DFT results

orthorhombic ScZn2 [Cmmm, orthorhombic] by PET-MAD-S 1.6 (machine-learned potential) -> energy relative to the P6/mmm structure 1.61 meV/atom